DFT results

| Crystal | Symmetry | Theory | Calculated band gap [eV] |
|---|---|---|---|
| Ga$_4$PAs$_2$Sb | P-4m2, No. 115 | DFT-HSE06 | 1.2 |
| Sn5SSe3Te | I4mm | DFT-HSE06 | 0.3 |